compound & case & functional & remark & result \\
\hline
Mo (110), bare & reaction HfCl4 → HfCl4* (between the inhibitors) at a full inhibitor layer of (dimethylamino)trimethylsilane (bound by SiMe3(NMe2) → SiC5H14N* + ½ H2; 2.0 per nm²), lateral cell area: 1.54 nm² & rev-vdW-DF2//r2SCAN+rVV10 & not checked against measurements; the inhibitors move aside, over an unknown barrier; the top may be a constrained point on the way into the layer & transition-state energy (relative to the separated reactants) -0.11 eV; activation barrier (from the adsorbed state) 0.26 eV \\
bare non-crystalline Al$_2$O$_3$ & Cl atom (in Cl3Ti; bonded to Ti, and to Al of the surface) of reacted TiCl4 (split into Cl3Ti (on Al and O) and Cl (on Al)), adsorbed at a surface density of 0.90 × 10¹⁴ per cm² & HSE06 ΔSCF on r2SCAN+rVV10 geometries & its lab check passed, but had no case like this; one small patch, and a learned potential made the glass; other products may be lower & core-level Cl 2p3/2 binding energy (from the vacuum level of the adsorbate-free surface, calibrated to one measured line) 205.93 eV \\